LDA (VWN) predicts that Ta2Si (space group I4/mcm) (+2.4% uniaxial strain along [100]) has a theoretical bandgap of 0.0 eV. As measured, unstrained Ta2Si (I4/mcm) has a band gap of 0 eV (metallic, no gap).

DFT (PBEsol) predicts that rhombohedral KCaI₃ (space group R3̄) has an average high-frequency dielectric constant of 3.286, a long-wavelength refractive index n∞ averaged over polarisation directions of 1.813 and a signed birefringence (nε − nω) of -0.019.

HISS predicts that tetragonal Ta₂ZrC₂Si (space group I4mm) has a mean density of states in a window of roughly ±0.2 eV centred on EF of 0.228 states/eV per atom.

GW (G₀W₀@HSE06) predicts that orthorhombic RbSc₂Cl₇ (space group Cmmm) (-3% biaxial strain in the (001) plane) has a theoretical bandgap of 5.4 eV.

r²SCAN+D3(BJ)-ATM gives orthorhombic Li₃Zr₃PdPt₂Ga₃ (space group Imm2) (remark: doubtful) an effective mass of electrons of 1.54 mₑ.

DFT (PBEsol) gives tetragonal AlB₂N₃ (space group I4̄m2) (+2.25% biaxial strain in the (110) plane) a theoretical bandgap of 2.7 eV.

rev-vdW-DF2 predicts that orthorhombic LaYMn₂Fe₂P₄ (space group C222) has a mean density of states in a window of roughly ±0.2 eV centred on EF of 0.622 states/eV per atom.

HSE06 hybrid DFT gives trigonal BaCa₂Br₆ (space group P3̄1m) (+1.2% uniaxial strain along [0001]) (remark: without LO-TO splitting) a highest-frequency Γ mode without LO–TO splitting of 206 cm-1.

PET-OMAD-S (machine-learned potential) predicts that orthorhombic InAl₄As₄Sb (space group Imm2) has a Debye temperature from elastic wave velocities of 304.6 K.

r2SCAN meta-GGA predicts that CsRb2BiF6 (space group R3) has a lowest zone-center optical phonon frequency (negative if imaginary) of 60.90 cm-1.

r2SCAN meta-GGA predicts that monoclinic AlVO₄ (space group P2/c) has a lowest zone-center optical phonon frequency (negative if imaginary) of 127.4 cm-1, an average high-frequency dielectric constant of 6.267 and a long-wavelength refractive index n∞ averaged over polarisation directions of 2.503.

PBEsol+D3 predicts that hexagonal Mg₂Ga (space group P6̄2m) (remark: doubtful: it includes the strain energy of another functional's geometry) has an E_form of -0.2 eV atom⁻¹. When Mg2Ga (P-62c) is measured, the formation enthalpy is -27.2 kJ/mol (derived from measured fusion and liquid mixing enthalpies, fusion and mixing calorimetry).